DFT results

| Formula | System | Theory | Near-Fermi-level density of states (DOS, window half-width ≈ 0.4 eV) [states/eV per atom] | Spin polarisation in the vicinity of the Fermi level [%] | net spin magnetisation per cell [μ_B] | Largest atomic spin magnetic moment [μ_B] |
|---|---|---|---|---|---|---|
| L21 Co2FeGe | Mg dopant on a Co site, 25% Mg doping | HSEsol | 0.287 | -25.15 | 10.28 | 3.095 |